formula & symmetry & case & method & remark & result \\
\hline
Ag$_3$LiMg & P2$_1$/m, monoclinic & - & r2SCAN & −0.77 eV on another face & adsorption energy of O by r2SCAN -1.654 eV \\
Au$_3$Ga$_3$Li & R$\bar{3}$, rhombohedral & - & r2SCAN & - & density 10.53 g/cm³; energy above competing phases 0 meV/atom; cohesive energy 3.25 eV/atom; states at Fermi level 0.25 per eV per atom \\
stannite Cu2CdSiTe4 & I-42m & - & the study of doping limits (r2SCAN, against HSE06's band edges) & - & n-type doping limit below the conduction-band bottom 0.70 eV; p-type doping limit above the valence-band top -0.05 eV; higher doping limit 0.70 eV \\
Y2Si4CN6 & P21/c & - & r2SCAN & - & magnetic moment 0.00 μB per atom \\
Ir$_7$La$_2$ & R$\bar{3}$m, rhombohedral & - & r2SCAN & - & volume 18.3 Å³ per atom \\
BiScSe$_3$ & P2$_1$/m, monoclinic & - & r2SCAN & - & shear modulus 15 GPa; Young's modulus 37 GPa \\
Pt$_6$SbZn & Fm$\bar{3}$m, cubic & - & PBEsol & - & density 18.29 g/cm³; energy above competing phases 23 meV/atom; states at Fermi level 0.61 per eV per atom \\
Co$_3$La$_4$O$_9$ & Pnma, orthorhombic & - & r2SCAN & - & shear modulus 49 GPa; Young's modulus 132 GPa \\
Ge$_2$Sc & Cmcm, orthorhombic & - & r2SCAN & - & shear modulus 60 GPa; Young's modulus 146 GPa \\
InMgSc$_3$ & Cmcm, orthorhombic & (001) slab & r2SCAN & - & surface energy 1.20 J/m² \\
LiN$_2$Nb & Pnma, orthorhombic & - & HSE06 & - & calculated band gap 2.01 eV \\
CrSi17N24 & Pm & - & r2SCAN & the magnetic order is undecided & largest atomic moment 1.53 μB; magnetisation 0.05 T; lead of parallel spins over the best other order 0.0 meV per magnetic atom \\
Hf2Ti3C4 & C2/m & - & r2SCAN & - & density 8.16 g/cm³; energy above competing phases 66 meV/atom; cohesive energy 7.29 eV/atom; states at Fermi level 0.25 per eV per atom \\
delta-GaSe & - & - & a fit to the RPA's screening (on r2SCAN's bands) & - & inverse range of the screening 1.19 Å⁻¹ \\
AlLa$_2$Zn$_5$ & Amm2, orthorhombic & - & PBEsol & - & calculated band gap 0.00 eV \\
CaNiAs2 & Cmcm & (001) surface & BEEF-vdW, on RPBE's structures & - & adsorption energy of H by BEEF-vdW 0.29 eV; adsorption energy of S by BEEF-vdW -1.02 eV; adsorption energy of H less that of S by BEEF-vdW 1.31 eV \\